{"compound": "amorphous phase of InGaZnO4 (270 K/ps quench)", "system": "O atom (bonded to 2 In, 1 Ga and 1 Zn; 2.69 Å from the defect) at an O vacancy holding one H (charge +1; as H on metal; the missing O was bonded to 2 In and 1 Ga; nearest metals Ga at 1.5 Å, In at 2.2 Å, In at 2.7 Å, Ga at 3.5 Å and Ga at 3.6 Å)", "method": "r2SCAN", "remark": "such values missed their lab check; a learned potential made the glass", "¹⁷O quadrupole coupling C_Q (eQV_zz/h) [MHz]": 4.27, "EFG asymmetry parameter η": 0.53}